With r2SCAN+rVV10, we obtain for SiMe(OMe)3 adsorbed on α-cristobalite SiO2(101) with 4.9 single silanols per nm² (molecular adsorption, coverage 0.61 nm⁻²) (remark: this method missed its lab check) an adsorption energy, negative when adsorption is favourable of -1.10 eV.